Calculated properties

r²SCAN predicts that RhZnAl4 in I41/amd has a mean interband ε″ (800–2500 nm) of 31. r²SCAN gives intermetallic Y3Mg3Co in Fd-3m an optical absorption per unit volume of a small spherical particle in water between 400 and 700 nm of 23 μm²/μm³ and an optical absorption per unit volume of a small spherical particle in water between 700 and 1350 nm of 5.4 μm²/μm³. r²SCAN gives the yttrium ruthenium palladium boride YRuPd2B in P4/mmm an atomic volume of 15.1 Å^3/atom. r²SCAN predicts that intermetallic RhIrAl2 in P4/mmm has a plasma frequency ω_p of 4.70 eV, a root-mean-square Fermi velocity of 5.89 ×10⁵ m/s, a product of resistivity and mean free path of 18.5 ×10⁻¹⁶ Ω m², a lowest Drude plasma frequency of 4.69 eV, a maximum plasma energy ħω_p of 4.71 eV and a ρλ along the most favorable axis of 17.6 ×10⁻¹⁶ Ω m².